Calculated properties

compound & symmetry & system & functional & remark & result \\
\hline
ScMg$_3$ & I-43m, #217 & - & BEEF-vdW & - & enthalpy of formation 0.00 eV per atom \\
Zr$_2$TiSi$_2$ & P4/mbm, #127 & - & r2SCAN meta-GGA & - & modulus of rigidity (G) 99 GPa; Young's modulus of elasticity 241 GPa \\
Ba$_3$PtZrS$_6$ & Cc, #9 & - & r2SCAN meta-GGA & - & crystallographic density D$_x$ 5.09 g/cm^3; energy of cohesion 5.12 eV per atom \\
Ta$_{26}$C$_{27}$ & Fm-3m, #225 & spin-unpolarized & r2SCAN meta-GGA & - & enthalpy of formation -0.64 eV per atom \\
ScTi$_5$N$_4$ & Fddd, #70 & (011)-oriented surface & DFT (PBEsol) & - & surface energy 2.48 J m-2 \\
monoclinic LaTaO$_4$ & - & - & HSE06 hybrid DFT & - & calculated E$_{gap}$ 5.12 eV \\
ZnNbF$_6$ & R-3, #148 & - & r2SCANh & - & calculated E$_{gap}$ 1.89 eV \\
Na$_3$Ca$_2$Th$_3$F$_{18}$ & I-43m, #217 & (310)-oriented surface & r2SCAN+rVV10 & perhaps lowered by a distortion & surface energy 0.80 J m-2 \\